Calculated properties

- tetragonal Al2SiTe (space group I-42d), valence-band holes: HSE06+SOC Seebeck coefficient at 300 K (doping 1e+18 per cm³) 432 μV/K, Seebeck coefficient at 300 K (doping 1e+19 per cm³) 256 μV/K, Seebeck coefficient at 300 K (doping 1e+20 per cm³) 130 μV/K, Seebeck coefficient at 300 K (doping 1e+21 per cm³) 47 μV/K
- Ag2HgSnS4 (space group I-42m): r2SCAN+SOC (remark: The undoped crystal's own electrons and holes change the coefficient by 10 μV/K or more up to 10¹⁹ per cm³ at 600 K and up to 10²⁰ at 900 K, and the second set's often at heavier doping and lower temperature too. Those values, of which some even have their sign reversed, hang on the gap, and on giving electrons and holes the same relaxation time. r2SCAN usually makes a gap too narrow. HSE06 gives these bands a gap of 0.96 eV) undoped conductivity over relaxation time (a, 300 K) 0.0060 ×10¹⁸ per Ω m s, undoped conductivity over relaxation time (a, 600 K) 0.26 ×10¹⁸ per Ω m s, undoped conductivity over relaxation time (a, 900 K) 1.1 ×10¹⁸ per Ω m s, undoped conductivity over relaxation time (c, 300 K) 0.0046 ×10¹⁸ per Ω m s, undoped conductivity over relaxation time (c, 600 K) 0.21 ×10¹⁸ per Ω m s, undoped conductivity over relaxation time (c, 900 K) 0.94 ×10¹⁸ per Ω m s